Simulation summary

Crystal, Method, Remark, Effective work function of the metal on the dielectric [eV]
crystalline Ir3Ta on amorphous HfO2 with 7 O/nm² between them, DFT (r2SCAN), a learned potential made the glass; this method failed its lab check, 5.246